Within PBEsol, Ag6 Al1 Li1 in #123 is found to have a volumetric mass density of 8.799 g/cm3, an average nearest-neighbor distance ⟨dNN⟩ of 2.780 Å, an a of 5.566 Å, a lattice constant c of 4.150 Å and a mean bond length between the Li site and its 12 nearest neighbours of 2.836 Å.
Within r²SCAN, Bi1 Pt16 Zr1 in #12 is found to have a bulk modulus of 238 GPa.
Ag2 S3 in #71 was studied in r2SCAN+SOC, where its volume equals 19.4 Å³/atom.
Within TM, HfRhP in Pnma (-1.5% biaxial strain in the (001) plane) is found to have a DOS near EF (about ±0.4 eV) of 0.218 states/eV per atom.
Within vdW-DF2, CaZn7O12 in Im-3 (+2% biaxial strain in the (001) plane) is found to have a DOS near EF (about ±0.4 eV) of 0.859 states/eV per atom.
Within r²SCAN, Ge3 Se1 Te2 in #59 (-1.2% uniaxial strain along [100]) is found to have a volume of 25.6 Å³/atom.
Within r²SCAN, Cu1 In1 Sb1 in #216 (remark: doubtful) is found to have an avg. Fermi velocity vF of 10.31 10⁵ m/s.
Within PET-OMat-S (machine-learned potential), Ba1 Cd1 Ga2 Mg1 in #22 is found to have a lowest zone-center optical phonon frequency (negative if imaginary) of 55.96 cm^-1.
Cl6 Cs2 Fe1 Li1 in #225 was studied in evGW@r2SCAN (remark: not the ground state), where its calculated bandgap equals 6.04 eV.
Within MACE-MPA-0 (machine-learned potential), PtCu6In in P-6m2 (at 2.5 GPa) is found to have a volume of 13.4 Å³/atom.
epsilon-InSe in #187 was studied in vdW-DF3-opt2, where its volume equals 29.6 Å³/atom.
Within PBEsol, Ca4Zr3O10 in I4/mmm is found to have a lowest zone-center optical phonon frequency (negative if imaginary) of -171.3 cm^-1, an optical absorption threshold at 10 per micron of 4.194 eV, a reflectance (589 nm) of 14.56 %, a 589 nm refractive index of 2.234, an extinction coefficient κ (λ = 589 nm) of 0.000 and a 193 nm refractive index of 1.918.
Within r²SCAN, Al1 Cu1 Mg1 Te3 in #8 is found to have a bulk modulus of 48 GPa.
Within HSE06, YCuTe2 in C2/m is found to have a calculated Eg (direct) of 1.275 eV, a direction-averaged hole mass mh (harmonic mean) of 0.317 mₑ, an isotropic shear modulus μ (Hill approximation) of 21.00 GPa, an isotropic Young's modulus in the Voigt–Reuss–Hill (VRH) scheme of 53.58 GPa, a polycrystalline Poisson's ratio ν (Hill average) of 0.276 and a longitudinal wave velocity of the polycrystalline aggregate of 3.357 km/s.
Cu2 Ga1 La1 in #166 was studied in PET-OMat-S (machine-learned potential), where its volume equals 19.7 Å³/atom.
In2 Mg1 O6 Sn1 in #164 (on the lattice of MgGa2SnO6) was studied in SCAN0, where its optical absorption threshold at 10 per micron equals 4.528 eV, its reflectance (589 nm) equals 9.838 %, its 589 nm refractive index equals 1.914, its extinction coefficient κ (λ = 589 nm) equals 0.000, its 193 nm refractive index equals 2.011 and its extinction coefficient κ (λ = 193 nm) equals 0.451.
Zr4RuRh in P4/mmm was studied in PET-OMat-S (machine-learned potential) (remark: without LO-TO splitting), where its highest phonon wavenumber at q = 0 (without LO–TO splitting) equals 229 cm^-1.
As1 Ca1 Cd2 Sb1 in #156 was studied in r²SCAN, where its formation energy per atom equals -0.65 eV/atom.
Ga1 Si3 Sr4 in #25 was studied in r²SCAN, where its a equals 4.147 Å, its b equals 4.791 Å, its lattice constant c equals 11.51 Å, its volumetric mass density equals 3.664 g/cm3 and its average nearest-neighbor distance ⟨dNN⟩ equals 2.908 Å.
Rh2 Si2 U1 in #69 (+2.25% biaxial strain in the (110) plane) was studied in TM, where its DOS near EF (about ±0.4 eV) equals 0.948 states/eV per atom and its largest on-site spin moment equals 2.024 μ_B. Experimentally, unstrained Rh2 Si2 U1 (ThCr2Si2 type, I4/mmm) has an ordered moment of 2 μB (for U).
Br3 Cl2 Ge1 I1 Rb2 in #8 was studied in r²SCAN, where its calculated Eg (direct) equals 0.687 eV.
Within PET-OMat-S (machine-learned potential), ordered Sr0.8Ba0.2S in #139 is found to have a volume of 29.1 Å³/atom.
Within HSE06, Rh3Pt2Ni in P3m1 (remark: not the ground state) is found to have a calculated bandgap of 0.00 eV.
ordered ZrIn0.5Al0.25Ga0.25 in #65 (-2% biaxial strain in the (001) plane) was studied in r²SCAN, where its average of the two in-plane principal stresses (tension taken as positive) equals -4.263 GPa.
Within HISS, ordered Mg0.2Cd0.8S0.8Te0.2 in #160 is found to have a calculated Eg (direct) of 1.201 eV.
Within mBEEF, Cl6 Mg1 Ti1 in #143 (remark: doubtful: it includes the strain energy of another functional's geometry) is found to have a formation energy per atom of -1.80 eV/atom.
As1 F1 O1 in #62 was studied in vdW-DF3-opt2, where its volume equals 14.5 Å³/atom.
Sr4CaCu in P4/mmm was studied in HSE06, where its isotropic shear modulus μ (Hill approximation) equals 4.18 GPa, its isotropic Young's modulus in the Voigt–Reuss–Hill (VRH) scheme equals 11.44 GPa, its c11 equals 31.80 GPa, its c12 equals 2.22 GPa, its c13 equals 11.42 GPa and its c33 equals 18.07 GPa.
Within PBE0, Ag2 Se3 Sn1 in #36 (-4.5% biaxial strain in the (001) plane) (remark: doubtful: the k-points may have missed a band edge, or a crossing of bands) is found to have a calculated bandgap of 1.19 eV. Experiment gives unstrained Ag2 Se3 Sn1 (phase not stated) a band gap of 0.81 eV (293 K, photoelectric measurements).
GdInCl6 in C2/c was studied in rev-vdW-DF2+SOC, where its largest on-site spin moment equals 6.725 μ_B and its largest magnitude of the atomic orbital moment μL equals 0.027 μ_B.
Within BEEF-vdW, Co4 Ni1 Pt2 Ru1 in #166 is found to have a calculated bandgap of 0.00 eV.
Within PBEsol, La2 Ni1 Se4 in #69 is found to have a magnetic moment of 0.00 μ_B/atom.